DFT results

Au (Fm-3m), +0.75% uniaxial strain along [111] by WC -> near-Fermi-level density of states (DOS, window half-width ≈ 0.2 eV) 0.279 states/eV per atom, average v<sub>F</sub> 13.74 10⁵ m/s, ħω_p (directional average) 9.010 eV, unscreened plasma energy in the basal plane 9.030 eV, c-axis Drude plasma frequency 8.968 eV, direction-averaged ρλ 8.463 10⁻¹⁶ Ω m²; vs experiment: unstrained Au (Fm-3m): plasma energy = 9 eV, plasma energy = 8.7 eV, plasma energy = 8.9 eV (Drude fit with constant interband permittivity)